Crystal  Symmetry  System  Method  Remark  Result
CGe4Si4Sn  Cm, No. 8  +1.6% (001) biaxial strain, out-of-plane dimension fixed  GFN1-xTB (tight binding)  -  electronic DOS in a window of about ±0.2 eV centered on the Fermi energy 0.082 states/eV per atom
Pd (palladium)  R-3m, No. 166  -  LDA  -  electronic DOS in a window of about ±0.2 eV centered on the Fermi energy 2.239 states/eV per atom; mean carrier speed at the Fermi energy 2.370 10⁵ m/s
S2Se2VW  -  freestanding sheet  GGA-PBEsol  -  electronic DOS in a window of about ±0.2 eV centered on the Fermi energy 0.583 states/eV per atom
ordered Zr0.25Ti0.75N  C2/m, No. 12  uniaxial strain ε = +1.5% along [001]  WC  -  electronic DOS in a window of about ±0.2 eV centered on the Fermi energy 0.403 states/eV per atom; strain-induced change in total energy 2.668 meV/atom; σ (uniaxial, tension positive) 5.659 GPa
Ni4PbZn  P-6m2, No. 187  -  optB88-vdW  doubtful  electronic DOS in a window of about ±0.2 eV centered on the Fermi energy 0.660 states/eV per atom
Au2In2Ni3  Cm, No. 8  -  r²SCAN  -  electronic DOS in a window of about ±0.2 eV centered on the Fermi energy 0.567 states/eV per atom
AlIrPt  P3m1, No. 156  in the PtCuAl lattice  GGA-PBE  -  electronic DOS in a window of about ±0.2 eV centered on the Fermi energy 0.361 states/eV per atom; mean carrier speed at the Fermi energy 7.221 10⁵ m/s; ħω_p (directional average) 6.010 eV; unscreened plasma energy in the basal plane 7.032 eV; unscreened plasma frequency along c 3.080 eV; directionally averaged resistivity–mean free path product 10.31 10⁻¹⁶ Ω m²
La2MoN2O2  P-6m2  at 5 GPa  GGA-PBEsol  doubtful  electronic DOS in a window of about ±0.2 eV centered on the Fermi energy 0.289 states/eV per atom; spin polarisation of the electronic states near the Fermi level -27.70 %; largest single-site spin moment (m_max) 0.897 μ_B
ordered Sn0.5Si0.125Ge0.375  Cm, No. 8  -  optB88-vdW  -  electronic DOS in a window of about ±0.2 eV centered on the Fermi energy 0.102 states/eV per atom
cubic perovskite SrNbO3  Pm-3m  -1% biaxial strain in the (001) plane  LDA+SOC  -  electronic DOS in a window of about ±0.2 eV centered on the Fermi energy 0.243 states/eV per atom
W5Mo  Cmmm  -  GGA-PBEsol  doubtful: the k-mesh, or the interpolation on it, may be too coarse  electronic DOS in a window of about ±0.2 eV centered on the Fermi energy 0.500 states/eV per atom
GeSiW  I4mm, No. 107  pressure: 3 GPa  PBEsol+SOC  -  electronic DOS in a window of about ±0.2 eV centered on the Fermi energy 0.145 states/eV per atom
CRu3Zr  Pm-3m, No. 221  -  GGA-PBE  -  electronic DOS in a window of about ±0.2 eV centered on the Fermi energy 0.294 states/eV per atom
CsCl-type ruthenium aluminide  -  biaxial ε∥ = -2%, (001) plane  LDA  -  electronic DOS in a window of about ±0.2 eV centered on the Fermi energy 0.762 states/eV per atom; mean carrier speed at the Fermi energy 5.697 10⁵ m/s
InVP2Br2  P-6m2  +1% biaxial strain in the (0001) plane, other dimensions held  LDA  -  electronic DOS in a window of about ±0.2 eV centered on the Fermi energy 0.591 states/eV per atom; strain-induced change in total energy 1.875 meV/atom; mean in-plane stress σ∥ (positive = tensile) 1.339 GPa
Pd2Zn3  P4/mmm, No. 123  in the Pd2Cu3 lattice  LDA  -  electronic DOS in a window of about ±0.2 eV centered on the Fermi energy 0.273 states/eV per atom